{"formula": "rutile stannic oxide", "case": "Ir-on-Sn substitution, charge +2, spin 1/2, about D2h symmetry, nucleus: Sn with 6 O at 2.04 to 2.24 Å, 3.77 Å from the atom with the most spin, mean of 4 alike", "xc": "HSE06", "remark": "the isotropic part lacks core polarization", "a_iso(¹¹⁹Sn) [MHz]": 12.0, "¹¹⁹Sn dipolar hyperfine coupling T (A∥ = a_iso + 2T) [MHz]": -3.94}